First-principles data

| formula | symmetry | theory | remark | mean electron effective mass [m_e] |
|---|---|---|---|---|
| KTaF6 (potassium hexafluorotantalate(V)) | Fm-3m, cubic | r2SCAN+rVV10 | doubtful | 7.49 |
| Cl1 Cs1 F1 | I4/mmm, tetragonal | DFT-PBEsol | - | 2.07 |
| H4 Li4 O3 S1 | Pm, monoclinic | DFT (r2SCAN) | - | 0.53 |
| Al1 In1 Se1 Te3 Zn1 | P1, triclinic | HSE12 | doubtful | 0.18 |